Simulation summary

[GGA-PBEsol] Cr1 N2 Ni1 (I-42d), neutral chromium vacancy, 32 atoms per supercell: D(E) averaged from about 0.4 eV below to about 0.4 eV above E_F = 0.632 states/eV per atom, total spin magnetic moment of the cell = 0.000 μB, largest atomic spin magnetic moment = 0.000 μB
[r²SCAN] Mo1 O12 W4 (I4/mmm): D(E) averaged from about 0.4 eV below to about 0.4 eV above E_F = 0.327 states/eV per atom, spin polarisation of the electronic states near the Fermi level = 5.93 %, largest atomic spin magnetic moment = 1.338 μB
[HISS] Al1 Pd3 Pt4 (C2/m), substitutional cadmium impurity at the aluminum site, substituted fraction x = 1/4: D(E) averaged from about 0.4 eV below to about 0.4 eV above E_F = 0.669 states/eV per atom
[MS-B86bl] Ge2 O1 Sc4 (I4/mmm), substitutional antimony impurity at the germanium site, substituted fraction x = 1/10: D(E) averaged from about 0.4 eV below to about 0.4 eV above E_F = 0.737 states/eV per atom